First-principles data

When W-doped t-Hf₀.₅Zr₀.₅O₂ (P42/nmc) with 6.25% of cation sites substituted and 3.12% of cation sites vacant for charge compensation (unstressed, disorder represented by a single Zr₁₅Hf₁₄W₂O₆₄ quasirandom cell) is calculated with r2SCAN+rVV10 (remark: the tetragonal cell is distorted, and is tetragonal only on average), the ECN(W) is 5.0, the mean bond length around W is 1.868 Å, the ECN(Hf) is 6.6, the mean bond length around Hf is 2.129 Å, the ECN(Zr) is 6.5 and the mean bond length around Zr is 2.139 Å.
We ran HSE06 + Boltzmann transport with a constant mean free path on Zr₇P₄ (C2/m) (r2SCAN-relaxed structure, b < c < a) (remark: the same calculation in r2SCAN missed its lab check; the mean Hall coefficient's sign depends on the scattering that is assumed; so anisotropic that a polycrystal's value can lie far from the mean) and found that its ordinary Hall coefficient R0 in the weak-field limit at 295 K, averaged over directions (negative for electron-like carriers) is -1.64 ×10⁻¹⁰ m³/C.
When the gas-phase reaction Ge(NEt2)4 → GeH(NEt2)3 + EtN=CHMe is calculated with PBE0-D3(BJ) (remark: not checked against measurements), the HTS − H_reactants at 298 K, single step is 280.1 kJ/mol and the entropy change from reactants to transition state at 298 K and 1 bar, one step is -6 J/(mol K).
We ran ωB97X-D3(BJ) on gaseous [ZnF2]2 (name: zinc difluoride dimer) and found that its E_ZPE is 0.233 eV, its lowest harmonic vibrational wavenumber is 54 cm^-1 and its maximum harmonic vibrational wavenumber is 678 cm^-1.
When an adlayer of acac on Al-terminated RuAl(100) (1.61 nm² cell, acac: acetylacetonate) is calculated with rev-vdW-DF2 (remark: not checked against measurements; lies above a mixture of thinner and denser layers in rev-vdW-DF2), the mean formation energy per adsorbate at 1.2 per nm², referenced to CH₄(g), H₂O(g) and H₂(g) is 2.86 eV, the mean formation energy per adsorbate at 1.9 per nm², referenced to CH₄(g), H₂O(g) and H₂(g) is 2.84 eV and the mean formation energy per adsorbate at 4.3 per nm², referenced to CH₄(g), H₂O(g) and H₂(g) is 3.61 eV.
When the Si–N bond-breaking reaction between OH⁻ and a cluster mimicking silicon nitride (Si(NH₂)₂(OH)-NHSiH₃) under aqueous conditions (1 further explicit water, etchant at 1 mol/L, associative path) is calculated with LC-ωPBE-D3(BJ)/SMD//B3LYP-D4 (remark: this method missed its lab check; the change with temperature is unreliable; with so few waters the separated reactants lie too high, so the etchant seems too reactive; ωB97M-V's Si-N barriers are far below those from measured etch rates), the decadic logarithm of the Eyring–Polanyi rate per bond in s⁻¹ at 80 °C with etchant at 1 mol dm⁻³ is 4.5.
When the gas-phase dissociative electron attachment e⁻ + IrF2(NH2) → IrF2⁻ + NH2 is calculated with B2GP-PLYP-D3(BJ)//ωB97X-D3(BJ) (remark: not checked against measurements), the thermodynamic threshold energy at 0 K is 0.03 eV.
We ran r2SCAN+rVV10 on initially bare monoclinic ZrO2(-111), after adsorbing 1.5 HCl per nm² (1.33 nm² cell) and found that its surface-modification-induced change in vacuum level relative to the electrostatic potential at the slab center is 0.14 eV.
We ran DFT (PBEsol) on Cd diffusion along the Σ5 (210)[001] symmetric tilt grain boundary in fcc Cu (remark: the same calculation in r2SCAN missed its lab check; may depend on the cell's width) and found that its solute segregation energy from the preferred site in bulk copper (negative for binding) is -0.84 eV.
We ran r2SCAN with semicore states on an In atom (bonded to 5 O at 2.09 to 2.30 Å) in In-Ga-Zn oxide (amorphous, 1:3:2 metal atomic ratio) (pristine structure from quench run 3) (remark: such values missed their lab check, which had only other elements; a learned potential made the glass; the sign means little, as η is near 1) and found that its C_Q(¹¹⁵In) is 201 MHz.
When the reaction O-SiCl3* + H2O + H2O → O-SiCl2(OH)* + HCl + H2O (co-reactant's ligand exchange; following O-H* + SiCl4 → O-SiCl3* + HCl; the grafted Si is bonded to one O of the surface) on alpha-cristobalite SiO₂ (101) surface, single silanol coverage 4.9 /nm² (periodic surface cell, 1.63 nm²) is calculated with r2SCAN+rVV10 (remark: this method missed its lab check on barriers; a higher saddle may lie on the way), the surface reaction barrier from the adsorbed reactant, E_act is 0.62 eV, the energy of the transition state above the separated reactants is -0.93 eV, the barrier for the back reaction out of an intermediate is 0.47 eV and the energetic span of the reaction path, desorption included (largest rise from any state to a later one) is 1.41 eV.
When an O atom (bonded to 1 Ga and 2 Zn at 1.83 to 1.97 Å) in In-Ga-Zn oxide (amorphous, 1:3:6 metal atomic ratio) (pristine structure from quench run 1) is calculated with LAK on r2SCAN geometries (remark: such values missed their lab check; a learned potential made the glass), the ¹⁷O QCC (C_Q) is 4.75 MHz.